Zn2SSe in Pmn21; PBEsol; lowest optical phonon frequency at Γ (imaginary shown as negative) 48.60 cm-1; average high-frequency dielectric constant 6.621; long-wavelength refractive index n∞ averaged over polarisation directions 2.573
InAl2As2Sb in Imm2; PBE+D3(BJ); lowest optical phonon frequency at Γ (imaginary shown as negative) 48.13 cm-1